* Mo3 N15 Sc2 Ti7 [Cmc21], without spin polarization: r2SCAN density 5.39 g/cm³, cohesive energy 6.30 eV per atom, density of states at the Fermi energy 0.128 per eV per atom
* N5 Sr1 V1 Zr2 [Imm2]: r2SCAN net magnetic moment μ 0.00 Bohr magnetons per atom
* Ir2 La1 O6 [P-31m]: r2SCAN K0 151 GPa
* Ru2AgGe [Amm2]: r2SCAN ΔHf -0.05 eV per atom